Computed values

## tetragonal AgInSi in I4mm
DFT (PBE) results
remark: doubtful: it includes the strain energy of another functional's geometry
E<sub>f</sub>: 0.30 eV per atom